{"formula": "tetragonal B2C2Sm", "sg": "No. 127", "xc": "r2SCAN meta-GGA", "average Bader volume of Sm [Å³]": 16.5, "average Bader volume of B [Å³]": 3.7, "average Bader volume of C [Å³]": 14.9}
{"formula": "YSc3Se4", "sg": "Cmmm", "xc": "r2SCAN meta-GGA", "number of electrons in occupied 4d states per Y atom": 2.3, "number of electrons in occupied 3d states per Sc atom": 2.0, "E_F-referenced center of mass of the occupied Sc 3d partial DOS [eV]": -3.15, "number of electrons in occupied 4p states per Se atom": 4.7, "E_F-referenced center of mass of the occupied Se 4p partial DOS [eV]": -5.32}
{"formula": "cubic AlMnNb6", "sg": "No. 200", "xc": "r2SCAN meta-GGA", "stiffness coefficient c11 [GPa]": 305, "stiffness coefficient c12 [GPa]": 86.6, "stiffness coefficient c44 [GPa]": 77.2}
{"formula": "orthorhombic CoSiTi", "sg": "No. 62", "xc": "r2SCAN meta-GGA", "average volume per atom [Å^3/atom]": 12.9}